Computed values

Ba2SrMgO in P4/mmm / MS-PBEl / density of states within about 0.4 eV of the Fermi energy: 0.754 states/eV per atom
NbAu2 in P6/mmm, Pt substituting for Au, 3.12% Pt / AM05 (remark: doubtful: the cells may differ in a second way, such as a distortion that only some of them made, so their differences needn't come from the stated change) / density of states within about 0.4 eV of the Fermi energy: 0.371 states/eV per atom
YPt9Ga2 in P4/mmm, neutral Pt vacancy (site 2 of 4), 24-atom cell / r²SCAN / density of states within about 0.4 eV of the Fermi energy: 0.556 states/eV per atom
tetragonal SiSn in I-4m2, Mg_Sn (next to 4 Sn), site fraction 1/25 / PBEsol / density of states within about 0.4 eV of the Fermi energy: 0.158 states/eV per atom
hexagonal TiIrGe in P63/mmc / r²SCAN+rVV10 / density of states within about 0.4 eV of the Fermi energy: 0.571 states/eV per atom
triclinic In6As5Sb in P-1 / HSE06 / density of states within about 0.4 eV of the Fermi energy: 0.396 states/eV per atom
cubic NiSi2 in Fm-3m, Re_Ni, site fraction 1/8 / LDA / density of states within about 0.4 eV of the Fermi energy: 0.283 states/eV per atom
tetragonal BaBi4O6Br2 in I4/mmm / PBEsol+D3(BJ) (remark: doubtful) / density of states within about 0.4 eV of the Fermi energy: 0.182 states/eV per atom
hexagonal ZrTe in P-6m2 / PBEsol / density of states within about 0.4 eV of the Fermi energy: 0.264 states/eV per atom
Be8HfZr3 in Fmmm / HSE06 / density of states within about 0.4 eV of the Fermi energy: 0.473 states/eV per atom / ΔH_mix relative to Be2Hf (P6/mmm) and Be2Zr (P6/mmm): 0.396 meV atom⁻¹
LiCa4Sc3 in Cmmm / HSE06 / density of states within about 0.4 eV of the Fermi energy: 1.169 states/eV per atom / shear modulus (VRH average): 7.77 GPa / E_VRH: 21.18 GPa / ω_max(Γ) of the simulation cell: 241.2 1/cm / Hill-averaged Poisson ratio: 0.362 / longitudinal sound velocity v_l (polycrystalline): 4.323 km s⁻¹
SrRh2As2 in P21/c / LDA / density of states within about 0.4 eV of the Fermi energy: 0.435 states/eV per atom
tetragonal TaRu2Rh in P4/mmm, neutral V_Ta, 32-atom supercell / PBEsol / density of states within about 0.4 eV of the Fermi energy: 1.055 states/eV per atom
tetragonal CaLa9Y2 in P4/mmm, neutral Y_i, 24-atom supercell / r²SCAN / density of states within about 0.4 eV of the Fermi energy: 1.219 states/eV per atom
orthorhombic TaV5W6 in Immm / r²SCAN+SOC / density of states within about 0.4 eV of the Fermi energy: 0.851 states/eV per atom
orthorhombic CoNiInSb in Pmma / r²SCAN+rVV10 / density of states within about 0.4 eV of the Fermi energy: 0.541 states/eV per atom / spin polarization near the Fermi level: -19.15 % / largest local spin magnetic moment μ_spin: 1.313 μB
orthorhombic Sc7Ga3N2 in Cmmm / r²SCAN+SOC / density of states within about 0.4 eV of the Fermi energy: 0.438 states/eV per atom
monoclinic La8P4SeS2 in C2/m / BEEF-vdW / density of states within about 0.4 eV of the Fermi energy: 0.637 states/eV per atom / ΔH_mix relative to La8P4S3 (C2/m) and La8P4Se3 (C2/m): -1.030 meV atom⁻¹
AlB2-type TiB2, Nb_Ti, x_Nb = 6.25% / HSE06 / density of states within about 0.4 eV of the Fermi energy: 0.131 states/eV per atom
ScIr2In in P4/mmm / HISS / density of states within about 0.4 eV of the Fermi energy: 0.153 states/eV per atom
trigonal Zr6RuBi2 in P31m, Ta_Zr (13-fold site), site fraction 1/18 / LDA / density of states within about 0.4 eV of the Fermi energy: 0.921 states/eV per atom
AuAg2 in Fddd / TM / density of states within about 0.4 eV of the Fermi energy: 0.291 states/eV per atom
tetragonal Ti2Mn2Ir2AlGe in P-4m2, neutral V_Ti (site 2 of 2), 32-atom supercell / r²SCAN / density of states within about 0.4 eV of the Fermi energy: 0.300 states/eV per atom / spin polarization near the Fermi level: 64.68 % / total spin magnetic moment of the cell: 16 μB / largest local spin magnetic moment μ_spin: 3.857 μB
tetragonal Ti2Pt in I4/mmm / PBEsol / density of states within about 0.4 eV of the Fermi energy: 0.733 states/eV per atom